First-principles data

Within r²SCAN, ordered Sr0.5Ca0.5Mg15O16 (P4/mmm, no. 123) is found to have an average electron effective mass of 0.37 m_e. Li4PdGeO6 (C2, no. 5) was studied in r²SCAN, where its average electron effective mass equals 3.80 m_e. Within r²SCAN+U+rVV10, TlYCrBr6 (C2, no. 5) is found to have an average electron effective mass of 5.30 m_e. CaV2O2F8 (C2/m) was studied in r²SCAN+rVV10, where its average electron effective mass equals 15.00 m_e. Within r²SCAN+rVV10, Li2CdPuCl8 (P2/m, no. 10) is found to have an average electron effective mass of 6.10 m_e. La2Be2SiO7 (P-421m, no. 113) was studied in r²SCAN, where its average electron effective mass equals 9.30 m_e. Within r²SCAN+rVV10, Sr3GeSe4 (Pmm2, no. 25) is found to have an average electron effective mass of 0.60 m_e. Rb2BaNpS4 (P2/m, no. 10) was studied in r²SCAN+rVV10, where its average electron effective mass equals 9.30 m_e. Within r²SCAN+rVV10, Fr2AuAsCl6 (Fm-3m, no. 225) is found to have an average electron effective mass of 0.27 m_e. Within r²SCAN+rVV10, Ba6OSe3S2 (C2/m, no. 12) is found to have an average electron effective mass of 0.45 m_e. Within r²SCAN, SrPb2NpO8 (Cmmm, no. 65) is found to have an average electron effective mass of 0.79 m_e. Within r²SCAN+rVV10, Sr2YAlTe5 (Cmc21, no. 36) is found to have an average electron effective mass of 0.45 m_e. itsiite (Ba2CaSi4B2O14) was studied in r²SCAN, where its average electron effective mass equals 0.56 m_e. Bi2Se3 (C2/m) was studied in r²SCAN+rVV10, where its average electron effective mass equals 0.26 m_e. Experiment gives Bi2Se3 (R-3m) an electron mass of 0.16 m_e (density-of-states, from transport, extrapolated to band edge). ordered YGa1.5Al1.5B4O12 (P1, no. 1) was studied in r²SCAN, where its average electron effective mass equals 2.10 m_e. Within r²SCAN+rVV10, K3Na2SnAs3 (Cmce, no. 64) is found to have an average electron effective mass of 0.20 m_e. MnWO3F2 (Cmcm, no. 63) was studied in r²SCAN+U, where its average electron effective mass equals 2.20 m_e. potassium cuprate(III) (Cmcm, no. 63) was studied in r²SCAN, where its average electron effective mass equals 1.60 m_e. Within r²SCAN, Ca2In2O5 (Ima2, no. 46) is found to have an average electron effective mass of 0.37 m_e. Within r²SCAN, barium peroxide (Cmce, no. 64) is found to have an average electron effective mass of 4.20 m_e. TiVSe2I2 (Imm2, no. 44) was studied in r²SCAN+rVV10, where its average electron effective mass equals 8.20 m_e. Within r²SCAN, SiPN3 (P21, no. 4) is found to have an average electron effective mass of 0.66 m_e. Within r²SCAN+rVV10, LiTlHPO3 (C2, no. 5) is found to have an average electron effective mass of 2.10 m_e. Within r²SCAN, NaZnHSe (R-3m, no. 166) is found to have an average electron effective mass of 0.22 m_e. Na6Cl5F (C2/m, no. 12) was studied in r²SCAN, where its average electron effective mass equals 0.45 m_e. Cd(XeF2)(BF4)2 (P21/c, no. 14) was studied in r²SCAN+rVV10, where its average electron effective mass equals 3.00 m_e. low-temperature 4H-strontium manganite was studied in r²SCAN+U, where its average electron effective mass equals 3.30 m_e. Cs2PbMnBr6 (P-3m1, no. 164) was studied in r²SCAN+U+rVV10, where its average electron effective mass equals 1.40 m_e. KTmSiS4 (P21, no. 4) was studied in r²SCAN, where its average electron effective mass equals 1.30 m_e. Within r²SCAN+rVV10, teschemacherite (NH4HCO3) is found to have an average electron effective mass of 0.66 m_e. RbTl3(SeO4)2 (P-3m1, no. 164) was studied in r²SCAN, where its average electron effective mass equals 0.50 m_e. Within r²SCAN+rVV10, Cs3RhBr6 (C2/m, no. 12) is found to have an average electron effective mass of 1.40 m_e.